Simulation summary

In2GaAs3 (space group Cmc21) by HSE06 hybrid DFT => cell length a 4.205 Å, cell parameter along the b axis 21.92 Å, c lattice constant 6.915 Å, crystallographic density D_x 5.462 g/cc, avg. NN distance r_NN 2.549 Å, shortest interatomic distance 2.464 Å
LiLa2TaO6 (space group R-3) by DFT (PBEsol) => cell length a 5.665 Å, c lattice constant 13.41 Å, crystallographic density D_x 7.506 g/cc, avg. NN distance r_NN 2.066 Å, shortest interatomic distance 1.979 Å